Calculated properties

[r2SCAN] amorphous Ga-Zn oxide (Ga:Zn = 1:5), Zn atom (bonded to 5 O; to 4 O without the defect; 2.35 Å from the defect) at interstitial H (charge -1; as a hydroxyl; nearest metals Zn at 2.3 Å, Zn at 2.3 Å, Zn at 2.4 Å, Zn at 2.4 Å and Zn at 2.5 Å) (remark: such values missed their lab check; a learned potential made the glass; it may ionize in a larger cell; metals trap two of the electrons, and in HSE06 such forms are almost never as stable as charge +1; includes a lasting rearrangement of the glass): ⁶⁷Zn NMR quadrupolar coupling parameter C_Q = 12.2 MHz, electric-field-gradient (EFG) asymmetry η = 0.70
[HSE06 at r2SCAN's lattice] zinc-blende ZnSe (F-43m), Al on Zn's site next to N on Se's site, charge 0, C3v symmetry: d(Al–N) at the defect (64-atom host supercell, 1 k-point) = 1.850 angstrom
[HSE06] As on Ga's site near the interface of pseudomorphic In0.5Ga0.5As on InP(001), 8.1 Å into the In0.5Ga0.5As from interface 1, at a site bonded to 4 As (remark: one site in one model): total spin magnetisation in charge state +2 = 0.00 μ_B, nearest-neighbor distance of the As atom, to As, charge state +2 = 2.489 angstrom, q_IAO(As), charge state +2 = 0.33 e
[optB88-vdW//rev-vdW-DF2] the reaction HCOOH* → COOH* + H* on Mo(110) precovered with 2.9 (CH3)3CN per nm², 1.75 nm² cell (remark: the same calculation in rev-vdW-DF2 missed its lab check on clean surfaces' barriers): transition-state energy relative to the adsorbed reactant = 0.21 eV, reverse E_a relative to isolated adsorbed products = 0.89 eV
[RPBE//rev-vdW-DF2] the reaction Ir(EtCp)(cod)* → Ir(EtCp)* + cod* on Ir(111) precovered with 3.7 CO per nm², 1.61 nm² cell, cod: 1,5-cyclooctadiene (remark: the barrier may be too high, as the path starts above the reactants' lowest state; a lower path, on which other bonds change too, may exist; DFT didn't follow the whole path; it binds differently on the clean surface; the clean surface's value is doubtful): coverage-induced shift of the transition-state energy from its clean-surface value, both relative to the gas phase = 0.71 eV
[r2SCAN + one-dimensional multiphonon theory with HSE06 coupling] diamond cubic Si (Fd-3m), Pt on Si's site next to Te on Si's site, net spin 0 μB at charge +2 and 1 μB at charge +1 (remark: such values missed their lab check badly, and real capture can be far faster): σ_p (direct multiphonon, 300 K, q = +1) = 3.1e-16 cm²
[r2SCAN] amorphous gallium zinc oxide with an atomic Ga:Zn ratio of 1:2, Ga atom (bonded to 4 O; 3.65 Å from the defect) at an O vacancy holding one H (charge +1; as H on metal; the missing O was bonded to 1 Ga and 2 Zn; nearest metals Ga at 1.8 Å, Zn at 1.9 Å, Zn at 2.6 Å, Zn at 3.4 Å and Ga at 3.4 Å) (remark: such values missed their lab check; a learned potential made the glass): NQCC C_Q for Ga-71 = 19.2 MHz, electric-field-gradient (EFG) asymmetry η = 0.33
[HSE06 on r2SCAN geometries] amorphous indium gallium zinc oxide with an atomic ratio of In:Ga:Zn = 1:2:1, O atom (bonded to 2 Ga and 1 Zn; 3.58 Å from the defect) at interstitial H (charge +1; as a hydroxyl; nearest metals Zn at 2.3 Å, In at 2.4 Å, Ga at 2.6 Å, In at 2.6 Å and Ga at 2.8 Å) (remark: such values missed their lab check; a learned potential made the glass): ¹⁷O C_Q = 6.04 MHz
[LAK on r2SCAN geometries] amorphous form of Ga2O3, Ga atom (bonded to 4 O at 1.83 to 1.96 Å), no defects, quench #7 (remark: such values missed their lab check; a learned potential made the glass): NQCC C_Q for Ga-71 = 22.8 MHz
[r2SCAN] ordered Sc0.125Al0.875N (Cm, #8), vanadium replacing aluminum, alloy with ordered site occupancy, 2a crystallographic site with 4 adjacent nitrogen atoms, 1.91 Å away on average: m_loc(V), q = 0, PAW-sphere projection = 1.79 μ_B, m_loc(V), q = -1, PAW-sphere projection = 2.29 μ_B, m_loc(V), q = -2, PAW-sphere projection = 2.58 μ_B
[r2SCAN] amorphous MoN with one Mo atom replaced by In, arithmetic mean over sites (remark: a learned potential made the glass): q_Bader(In) = 1.03 e, QTAIM atomic volume of In = 14.2 Å³, magnetic moment on In = 0 μ_B, minimum interatomic distance to In = 2.17 angstrom
[r2SCAN on r2SCAN+rVV10 geometries] HfS2 (P-3m1) with 11.1% Re substitution for Hf (1.7×10²¹ cm⁻³), bulk layered compound, periodic impurities in the neutral charge state, lattice vectors from r2SCAN+rVV10 before doping, SOC off (remark: not checked against measurements): total moment μ_tot per dopant = 3 μ_B, spin magnetic moment at the Re site = 2.14 μ_B, magnetic moment on the nearest neighbors of Re = 0.25 μ_B
[transition-state theory with Eckart tunneling on PW6B95-D3(BJ)//ωB97X-D3(BJ) (ωB97X-V for some structures)] vapor-phase ligand metathesis of WHBr4 with SiH4 giving WH2Br3 and SiH3Br (remark: not checked against measurements; strong spin-orbit coupling is left out): log10 k_HPL at 100 °C (k in cm³/molecule/s) = -19.9, log10 k_HPL at 200 °C (k in cm³/molecule/s) = -18.5, log10 k_HPL at 300 °C (k in cm³/molecule/s) = -17.6, log10 k_HPL at 400 °C (k in cm³/molecule/s) = -16.9
[r2SCAN+rVV10 with HSE06 band edges] rocksalt PbSe, arsenic replacing lead (remark: this method missed its lab check): highest stable charge state = 1 e, lower end of the stable charge-state range = 0.00 e
[TASK on r2SCAN geometries] InSb (F-43m) with N replacing 6.25% of the Sb atoms (9.0×10²⁰ cm⁻³), neutral dopants in a periodic supercell, lattice constants fixed at the undoped r2SCAN+rVV10 values, without SOC (remark: not checked against measurements; the doped cell's gap is inverted; the doped cell is a semimetal): doping-induced shift of the lowest level of the split conduction band edge = -0.846 eV, spectral weight (split conduction band edge, lowest level) = 69 %, shift with doping of the next-to-lowest level of the split conduction band minimum (CBM) = 1.518 eV, CB-edge spectral weight in the 2nd-lowest split level = 26 %
[r2SCAN+rVV10] α-cristobalite SiO2(101) with 4.9 single silanols per nm², band of the O-H stretch of weakly hydrogen-bonded OH bonded to Si (the lower in wavenumber of 2 such; one mode per cell) at the reacting site before the step Hf-O-H* + AlMe3 → Hf-O-AlMe2* + CH4 (earlier: HfCl4 binds at O-H and loses Cl as HCl, then H2O replaces the grafted group's Cl with OH, releasing HCl (three times)), 1.6 nm² cell: average bond length for the stretching mode = 0.969 angstrom, Cartesian interatomic force constant along the bond = 46.8 eV/Å², hydrogen-bonding distance r(H···O) = 2.29 angstrom